AlLa3O6 [Cmc21] by HSE06 => computed smallest valence-to-conduction band separation at the same k-point 5.85 eV, bandgap calculated with spin–orbit coupling (SOC) 5.80 eV
ZrGaAcO5 [C2/c] by r²SCAN => average partial charge on gallium by Bader partitioning 1.90 e, average partial charge on actinium by Bader partitioning 2.34 e, average partial charge on zirconium by Bader partitioning 2.69 e, average partial charge on oxygen by Bader partitioning -1.39 e
Ga2Ni2Mg [P4/mbm] by r²SCAN => nearest-neighbour bond length d(Ni–Ga) 2.45 Å, nearest-neighbour bond length d(Mg–Ni) 2.64 Å
Sn2Ni2TaSc [R3m] by r²SCAN => ΔEf -0.55 eV per atom